crystal & symmetry & theory & remark & result \\
\hline
YWN3 & #6 & LDA & - & direction-averaged hole mass m_h (harmonic mean) 0.477 m_e \\
SrLa2S2H4 & I4/mmm & r²SCAN+D3(BJ)-ATM & - & direction-averaged hole mass m_h (harmonic mean) 0.496 m_e \\
Cu2MnSiSe4 & #121 & r²SCAN & - & direction-averaged hole mass m_h (harmonic mean) 0.333 m_e; maximum spin magnetic moment on a single atom 4.423 μB \\
ordered BeCd0.5Zn0.5Se2 & #160 & MS-PBEl & - & direction-averaged hole mass m_h (harmonic mean) 0.474 m_e \\
La2OTe2 & Ibam & r²SCAN & - & direction-averaged hole mass m_h (harmonic mean) 0.413 m_e \\
MgGa4P4S & #160 & r²SCAN+D3(BJ)-ATM & - & direction-averaged hole mass m_h (harmonic mean) 0.293 m_e \\
Cs2RuO2Cl4 & I4/mmm & GGA-PBEsol & - & direction-averaged hole mass m_h (harmonic mean) 3.346 m_e \\
OsRuSb4 & #10 & OFR2 & doubtful: the gap is so narrow that the bands may be inverted & direction-averaged hole mass m_h (harmonic mean) 0.389 m_e \\
LaBiO2S & P21/m & GGA-PBEsol & doubtful & direction-averaged hole mass m_h (harmonic mean) 1.310 m_e \\
Mg2Si2P3Bi & #5 & r²SCAN & - & direction-averaged hole mass m_h (harmonic mean) 0.288 m_e \\
HfSiGe2O8 & Pmmm & AM05 & - & direction-averaged hole mass m_h (harmonic mean) 1.771 m_e \\
MgY4Se7 & #8 & GGA-PBEsol & - & direction-averaged hole mass m_h (harmonic mean) 0.501 m_e; arithmetic mean of the Voigt and Reuss shear moduli 33.15 GPa; modulus of elasticity (Hill average) 85.19 GPa; ν (Hill average) 0.285; polycrystalline longitudinal sound velocity 4.556 km/s \\
LiZrIrGe & #216 & WC & - & direction-averaged hole mass m_h (harmonic mean) 0.634 m_e \\
RbLiZnO2 & #156 & PBEsol+D3 & - & direction-averaged hole mass m_h (harmonic mean) 1.362 m_e \\
Hf4Se7S & Cm & rVV10 & - & direction-averaged hole mass m_h (harmonic mean) 0.271 m_e \\
ordered Sr0.5Ca0.5SnO3 & #44 & r²SCAN+D3(BJ) & doubtful & direction-averaged hole mass m_h (harmonic mean) 1.874 m_e \\
Rb2P5N & Fmmm & LDA & - & direction-averaged hole mass m_h (harmonic mean) 0.280 m_e \\
potassium oxide & #62 & GGA-PBEsol & - & direction-averaged hole mass m_h (harmonic mean) 3.239 m_e; arithmetic mean of the Voigt and Reuss shear moduli 12.78 GPa; modulus of elasticity (Hill average) 32.96 GPa; ν (Hill average) 0.289; polycrystalline longitudinal sound velocity 4.046 km/s \\
ordered CdBeS1.5Se0.5 & #160 & GGA-PBEsol & - & direction-averaged hole mass m_h (harmonic mean) 0.467 m_e; arithmetic mean of the Voigt and Reuss shear moduli 26.25 GPa; modulus of elasticity (Hill average) 69.83 GPa; single-crystal elastic constant C11 98.88 GPa; single-crystal elastic constant C12 44.44 GPa \\
Lu2Y2GaN5 & #166 & GGA-PBEsol & doubtful: the gap is so narrow that the bands may be inverted & direction-averaged hole mass m_h (harmonic mean) 0.460 m_e \\
Y3BiSe4F4 & #156 & r²SCAN+rVV10+SOC & - & direction-averaged hole mass m_h (harmonic mean) 0.660 m_e; E_mix (ref. BiSeF and YSeF, both P3m1) -12.50 meV/atom \\
HgTl2PbBr4 & #12 & SOGGA & - & direction-averaged hole mass m_h (harmonic mean) 0.520 m_e \\
Rb3LaCl6 & #148 & WC & doubtful & direction-averaged hole mass m_h (harmonic mean) 4.787 m_e \\
RbGaO2 & I-42d & GGA-PBEsol & - & direction-averaged hole mass m_h (harmonic mean) 2.890 m_e; arithmetic mean of the Voigt and Reuss shear moduli 28.86 GPa; modulus of elasticity (Hill average) 75.83 GPa; single-crystal elastic constant C11 143.2 GPa; single-crystal elastic constant C12 42.12 GPa \\